DFT results

the gas-phase dissociative electron attachment e⁻ + Hdmamp → (CH3)2NCH2C(CH3)2 + OH⁻ (parent molecule: 1-dimethylamino-2-methyl-2-propanol) was studied in ωB97M-V//ωB97X-D3(BJ) (remark: not checked against measurements), where its thermochemical threshold E_th(0 K) equals 2.33 eV.
Within r2SCAN-D4//ωB97X-D3(BJ), the gas-phase dissociative electron attachment e⁻ + ZnEt(iBu) → ZnEt + iBu⁻ (remark: not checked against measurements) is found to have a thermochemical threshold E_th(0 K) of 2.78 eV.
dissociative electron ionisation of an isolated HfCl₂(NH₂)₂ molecule giving neutral HfCl(NH₂)₂, Cl⁺ and 2 outgoing electrons was studied in CCSD(T)//ωB97X-D3(BJ) (remark: not checked against measurements), where its thermochemical threshold E_th(0 K) equals 18.25 eV.
Within CCSD(T)//ωB97X-D3(BJ), the gas-phase dissociative ionization e⁻ + SbH2(SMe) → SbH(SMe) + H⁺ + 2 e⁻ (remark: not checked against measurements) is found to have a thermochemical threshold E_th(0 K) of 16.26 eV.
Within ωB97M-V//ωB97X-D3(BJ), the gas-phase dissociative ionization e⁻ + ZnEt2(AsH3) → ZnEt2 + AsH3⁺ + 2 e⁻ (remark: not checked against measurements) is found to have a thermochemical threshold E_th(0 K) of 9.81 eV.
Within r2SCAN-D4//ωB97X-D3(BJ), electron-impact ion-pair formation from gas-phase AsOF₂ giving AsF₂⁺ and O⁻ (remark: not checked against measurements) is found to have a thermochemical threshold E_th(0 K) of 11.27 eV.
Within PBE0-D3(BJ)//ωB97X-D3(BJ), the gas-phase dissociative electron attachment e⁻ + Ru(allyl)Cl(CO) → Ru(allyl)(CO)⁻ + Cl (remark: not checked against measurements; a ground state's spin is unsure) is found to have a thermochemical threshold E_th(0 K) of 3.03 eV.
Within CCSD(T)//ωB97X-D3(BJ), the gas-phase dissociative ionization e⁻ + BEtCl2 → BEtCl⁺ + Cl + 2 e⁻ (remark: not checked against measurements) is found to have a thermochemical threshold E_th(0 K) of 11.79 eV.
Within ωB97M-V//ωB97X-D3(BJ), the gas-phase DEA reaction CClBr + e⁻ → CCl⁻ + Br (remark: not checked against measurements) is found to have a thermochemical threshold E_th(0 K) of 1.40 eV.
the gas-phase dissociative ionization e⁻ + MgCl(OSiMe3) → Mg(OSiMe3)⁺ (rearranged) + Cl + 2 e⁻ was studied in PBE0-D3(BJ)//ωB97X-D3(BJ) (remark: not checked against measurements), where its thermochemical threshold E_th(0 K) equals 11.72 eV.
the gas-phase dissociative electron attachment e⁻ + GaCl(PH3) → Ga(PH3)⁻ + Cl was studied in ωB97M-V//ωB97X-D3(BJ) (remark: not checked against measurements), where its thermochemical threshold E_th(0 K) equals 4.50 eV.
Within ωB97M-V//ωB97X-D3(BJ), electron-impact ion-pair formation from gas-phase SnFBr giving SnBr⁺ and F⁻ (remark: not checked against measurements) is found to have a thermochemical threshold E_th(0 K) of 8.79 eV.
Within ωB97M-V//ωB97X-D3(BJ), C₂H⁺ formation from an isolated C₄H₂ molecule (e⁻ + C₄H₂ → C₂H + C₂H⁺ + 2e⁻) (parent molecule: butadiyne) is found to have a thermochemical threshold E_th(0 K) of 18.65 eV.
Within r2SCAN-D4//ωB97X-D3(BJ), the gas-phase dissociative electron attachment e⁻ + TaCl2Br3 → TaClBr3⁻ + Cl (remark: not checked against measurements) is found to have a thermochemical threshold E_th(0 K) of 1.78 eV.
Within ωB97M-V//ωB97X-D3(BJ), the gas-phase dissociative ionization e⁻ + MoMeF2 → MoF2 + CH3⁺ + 2 e⁻ (remark: not checked against measurements) is found to have a thermochemical threshold E_th(0 K) of 12.38 eV.
Within CCSD(T)//ωB97X-D3(BJ), the gas-phase dissociative electron attachment e⁻ + ZrH4 → ZrH3 + H⁻ (remark: not checked against measurements) is found to have a thermochemical threshold E_th(0 K) of 2.36 eV.
Within B2GP-PLYP-D3(BJ)//ωB97X-D3(BJ), the gas-phase dissociative ionization e⁻ + GeHMe3 → GeHMe2⁺ + CH3 + 2 e⁻ (remark: not checked against measurements) is found to have a thermochemical threshold E_th(0 K) of 10.06 eV.
the gas-phase dissociative ionization e⁻ + ZrCp2 → ZrCp + Cp⁺ + 2 e⁻ was studied in r2SCAN-D4//ωB97X-D3(BJ) (remark: not checked against measurements; a ground state's spin is unsure), where its thermochemical threshold E_th(0 K) equals 12.81 eV.
Within r2SCAN-D4//ωB97X-D3(BJ), the gas-phase dissociative electron attachment e⁻ + GaMe2(OiPr) → GaMe2 + OiPr⁻ (remark: not checked against measurements) is found to have a thermochemical threshold E_th(0 K) of 2.27 eV.
Within PBE0-D3(BJ)//ωB97X-D3(BJ), the gas-phase dissociative electron attachment e⁻ + Ir(Me-amd)(CO)2 → Ir(CO)2⁻ + Me-amd (Me-amd: N,N'-dimethylacetamidinato) (remark: not checked against measurements) is found to have a thermochemical threshold E_th(0 K) of 2.29 eV.
the gas-phase dissociative ionization e⁻ + AsH2(NMe2) → AsH2⁺ + NMe2 + 2 e⁻ was studied in PBE0-D3(BJ)//ωB97X-D3(BJ) (remark: not checked against measurements), where its thermochemical threshold E_th(0 K) equals 11.66 eV.
Within PBE0-D3(BJ)//ωB97X-D3(BJ), the gas-phase ion-pair formation e⁻ + MoO(NMe2) → Mo(NMe2)⁺ + O⁻ + e⁻ (remark: not checked against measurements) is found to have a thermochemical threshold E_th(0 K) of 11.18 eV.
Within CCSD(T)//ωB97X-D3(BJ), the gas-phase dissociative ionization e⁻ + CF3Br → CF3⁺ + Br + 2 e⁻ is found to have a thermochemical threshold E_th(0 K) of 11.99 eV.
Sr(O₂CH)⁻ formation through loss of neutral O₂CH in DEA to gaseous Sr(O₂CH)₂ was studied in CCSD(T)//ωB97X-D3(BJ) (remark: not checked against measurements), where its thermochemical threshold E_th(0 K) equals 4.84 eV.
the gas-phase dissociative ionization e⁻ + SnF3Br → SnF3⁺ + Br + 2 e⁻ was studied in B2GP-PLYP-D3(BJ)//ωB97X-D3(BJ) (remark: not checked against measurements), where its thermochemical threshold E_th(0 K) equals 13.20 eV.
the gas-phase dissociative electron attachment e⁻ + SO2I2 → SOI2 + O⁻ was studied in r2SCAN-D4//ωB97X-D3(BJ) (remark: not checked against measurements), where its thermochemical threshold E_th(0 K) equals 2.58 eV.
Within r2SCAN-D4//ωB97X-D3(BJ), the gas-phase dissociative ionization e⁻ + HfF(NMe2)2 → HfF(NMe2) + NMe2⁺ + 2 e⁻ (remark: not checked against measurements; a ground state's spin is unsure; the ion is taken intact, though it has a lower isomer) is found to have a thermochemical threshold E_th(0 K) of 12.70 eV.
dissociative ionization of gas-phase SiHFI by electron impact to give SiHI⁺ + F + 2e⁻ was studied in CCSD(T)//ωB97X-D3(BJ) (remark: not checked against measurements), where its thermochemical threshold E_th(0 K) equals 13.79 eV.
Within r2SCAN-D4//ωB97X-D3(BJ), the gas-phase dissociative ionization e⁻ + ZnEt(OtBu) → Zn(OtBu)⁺ + C2H5 + 2 e⁻ (remark: not checked against measurements) is found to have a thermochemical threshold E_th(0 K) of 10.75 eV.
the gas-phase electron-impact dissociative ionization e + TaCl₅(AsH₃) → TaCl₅⁺ + AsH₃ + 2e was studied in ωB97M-V//ωB97X-D3(BJ) (remark: not checked against measurements), where its thermochemical threshold E_th(0 K) equals 10.76 eV.
the gas-phase DEA reaction MoBr₂(CO)₃ + e⁻ → MoBr(CO)₃⁻ + Br was studied in B2GP-PLYP-D3(BJ)//ωB97X-D3(BJ) (remark: not checked against measurements; a ground state's spin is unsure), where its thermochemical threshold E_th(0 K) equals -1.09 eV.
the gas-phase dissociative electron attachment e⁻ + SnCl2(NH2)2 → SnCl(NH2)2 + Cl⁻ was studied in r2SCAN-D4//ωB97X-D3(BJ) (remark: not checked against measurements), where its thermochemical threshold E_th(0 K) equals 0.07 eV.